Simulation summary

When ZrCuP [#189] is calculated with SevenNet-l3i5 (machine-learned potential), the bulk modulus is 139 GPa. We ran PET-OMat-S (machine-learned potential) on K2WAgBr6 [Fm-3m] and found that its bulk modulus is 24 GPa. We ran DFT-LDA on Cd2MgF6 [#164] and found that its bulk modulus is 126 GPa. When ordered InP0.75As0.25 [#156] is calculated with GFN1-xTB (tight binding), the bulk modulus is 64 GPa. We ran MACE-MPA-0 (machine-learned potential) on MoPdSi [#216] and found that its bulk modulus is 181 GPa. When face-centered cubic Rh is calculated with DFT-LDA, the bulk modulus is 322 GPa. As measured, it has a bulk modulus of 276 GPa (fcc). We ran PET-MAD-S 1.6 (machine-learned potential) on Ag2CuSn [#6] and found that its bulk modulus is 90 GPa. We ran SevenNet-0 (machine-learned potential) on InAu3O2 [#51] and found that its bulk modulus is 86 GPa. When rock-salt SnTe is calculated with DFT (PBE), the bulk modulus is 46 GPa. As measured, it has a bulk modulus of 44.7 GPa (cubic, single crystal, 150 K, from single-crystal elastic constants). We ran DFT (PBE) on ZnSiN2 [#160] and found that its bulk modulus is 166 GPa. We ran DFT (PBE) on L12 TiPd3 and found that its bulk modulus is 180 GPa. We ran MACE-MPA-0 (machine-learned potential) on Ag6InSn [#123] and found that its bulk modulus is 67 GPa. When KLaHf2Se6 [#123] is calculated with MACE-MPA-0 (machine-learned potential), the bulk modulus is 58 GPa. When Al2GaN3 [#139] is calculated with PET-OMat-S (machine-learned potential), the bulk modulus is 251 GPa. When HfPbSiGeO8 [#44] is calculated with SevenNet-0 (machine-learned potential), the bulk modulus is 190 GPa. When cubic Na3PSe4 is calculated with r2SCAN meta-GGA, the bulk modulus is 23 GPa. We ran PBEsol+D3(BJ) on Ca3CSe [#221] and found that its bulk modulus is 51 GPa. We ran PET-OMAD-S (machine-learned potential) on ordered Ta0.5Nb0.5As [#166] and found that its bulk modulus is 160 GPa. We ran MACE-MPA-0 (machine-learned potential) on ordered Mg0.4Cd0.2Zn0.4S [#44] and found that its bulk modulus is 60 GPa. We ran SevenNet-l3i5 (machine-learned potential) on Y2Re2AlSb [#38] and found that its bulk modulus is 127 GPa. When rock-salt HfC [Fm-3m] is calculated with DFT-LDA, the bulk modulus is 271 GPa. In the lab, it shows a bulk modulus of 241 GPa (298 K). We ran PET-OMat-S (machine-learned potential) on NbMo3N4 [#187] and found that its bulk modulus is 345 GPa. When BAlSb2 [#160] is calculated with PET-OMAD-S (machine-learned potential), the bulk modulus is 65 GPa. When Ba4ZrSn3O12 [#229] is calculated with SevenNet-0 (machine-learned potential), the bulk modulus is 142 GPa.